DFT results

Compound; Case; Theory; Remark; lg(k_rev/s⁻¹), T = 250 °C; log10 of the fraction of impinging molecules that react at 250 °C
clean W(110) surface; "reaction SiH3(NSi2H6) → SiH2(NSi2H6)* + H* at a full inhibitor layer of (dimethylamino)trimethylsilane (bound by SiMe3(NMe2) → SiC5H14N* + ½ H2; 2.0 per nm²), cell footprint 1.48 nm², gas pressure set to 10 Pa"; transition-state theory on r2SCAN+rVV10; "not checked against measurements; the inhibitors move aside, over an unknown barrier; with estimated vibrations"; 10.0; 0.0